rev-vdW-DF2 run on α-cristobalite SiO2(101) with 4.9 single silanols per nm², band of the bend of CH bonded to two C and Hf (the 6th highest in wavenumber of 6 such; 6 modes per cell) at the reacting site after the step O-H* + HfCp2Me2 → O-Hf(C5H5)2Me* + CH4, 1.6 nm² cell (remark: such values missed their lab check in r2SCAN+rVV10; the product may have lower forms) finished: intensity-weighted harmonic frequency ΣI_iω_i/ΣI_i = 796 cm^-1
r2SCAN+rVV10 run on a-Si₃N₄ surface (4.3 NH₂ nm⁻², 4.3 NH nm⁻²), band of the scissor of NH2 bonded to Si (4 modes per cell) at the reacting site after the step N-H* + SiMe3(NMe2) → N-SiMe3* + HNMe2, cell area 1.2 nm² (remark: such values missed their lab check in r2SCAN+rVV10; one small patch, and a learned potential made the glass; the product may have lower forms) finished: intensity-weighted harmonic frequency ΣI_iω_i/ΣI_i = 1552 cm^-1, harmonic vibrational frequency upon H-to-D isotopic substitution = 1161 cm^-1
PBEsol at r2SCAN's lattice run on α-Al2O3 (R-3c), C on O's site next to Zr on Al's site, charge +1, C1 symmetry, local vibrational mode: the only one (remark: its lab check passed, but had no case like this; may lie within the host's longitudinal optical band) finished: harmonic vibrational frequency (80-site supercell, single k-point) = 923 cm^-1
rev-vdW-DF2 run on adsorbate-free Mo(110), band of the Mo-O stretch of O bonded to Mo (one mode per cell) at the reacting site after the step MoOCl4 → MoOCl3* + Cl*, cell area 1.1 nm² (remark: such values missed their lab check in r2SCAN+rVV10; the product may have lower forms) finished: harmonic vibrational wavenumber ν̃ = 913 cm^-1
DFT (PBEsol) run on bare Ru(0001), band of the rock of CH3 bonded to N (mixed with the antisymmetric N-C stretch of CH3 bonded to N; the 2nd highest in wavenumber of 4 such; 10 modes per cell) at the reacting site after the step Hf(NMe2)4 → Hf(NMe2)3* + NMe2*, 1.0 nm² cell (remark: such values missed their lab check in r2SCAN+rVV10; the product may have lower forms) finished: intensity-weighted harmonic frequency ΣI_iω_i/ΣI_i = 1046 cm^-1
PBEsol at r2SCAN's lattice run on GaAs, N_As–Mg_Ga pair, charge -1, C3v symmetry, local vibrational mode: the 3rd highest of 3 finished: harmonic vibrational frequency (64-site supercell, single k-point) = 307 cm^-1
r2SCAN meta-GGA run on 4H-SiC (P6₃mc, hexagonal), Ga_Si–C_Si pair, 4H polytype, charge -1, Cs symmetry, local vibrational mode: the 4th highest of 4, mainly a stretch of C-C, in a phonon gap (remark: its lab check passed, but had no case like this) finished: ω_harm = 668 cm^-1, harmonic wavenumber ν̃ with the defect's carbon-12 atom replaced by carbon-13 = 666 cm^-1, harmonic wavenumber for ¹²C → ¹³C substitution at a site 1.69 Å from the C atom of the defect = 656 cm^-1
DFT (PBEsol) run on a-InGaZnO₄ terminated by OH at an areal density of 6.9 nm⁻², band of the Ga-O stretch of O bonded to Ga and Si (the higher in wavenumber of 2 such; one mode per cell) at the reacting site after the step O-H* + O-Si(SiCl3)Cl2* → (O)2Si(SiCl3)Cl* + HCl (earlier: Si2Cl6 binds at O-H and loses Cl as HCl; SiCl3 = trichlorosilyl), cell area 1.2 nm² (remark: such values missed their lab check in r2SCAN+rVV10; one small patch, and a learned potential made the glass; another conformer than in r2SCAN+rVV10; the product may have lower forms) finished: harmonic vibrational wavenumber ν̃ = 571 cm^-1
rev-vdW-DF2 run on GaN(0001) with 0.75 ML OH and 0.25 ML H₂O on the top-layer Ga atoms, band of the Ga-O stretch of OH bonded to Ga (mixed with the torsion of OH bonded to Ga; 10 modes per cell), cell area 1.0 nm² (remark: the slab has an unscreened polarization field) finished: intensity-weighted harmonic frequency ΣI_iω_i/ΣI_i = 574 cm^-1
RPBE at r2SCAN's lattice run on cubic Y₂O₃ (Ia3̄, cubic), N_O–Al_Y pair, charge +4, C1 symmetry, local vibrational mode: the 2nd highest of 6, an asymmetric O-N-O stretch (remark: its lab check passed, but had no case like this) finished: ω_harm = 906 cm^-1
r2SCAN meta-GGA run on monoclinic ZrO₂ (P2₁/c, monoclinic), Sr_Zr–N_O pair, charge -1, at a 3-fold site of O, C1 symmetry, local vibrational mode: the only one, mainly a stretch of O-N (remark: its lab check passed, but had no case like this; may lie within the host's longitudinal optical band) finished: ω_harm = 842 cm^-1, harmonic LVM frequency (defect nitrogen as ¹⁵N instead of ¹⁴N) = 827 cm^-1, harmonic wavenumber after ¹⁶O → ¹⁸O isotopic substitution of one oxygen atom 1.52 Å from the defect's nitrogen = 829 cm^-1
RPBE run on Ge, Si_Ge–In_Ge pair, at the measured lattice, charge -1, C3v symmetry, local vibrational mode: the highest of 2, 2-fold degenerate finished: harmonic vibrational frequency (64-site supercell, single k-point) = 400 cm^-1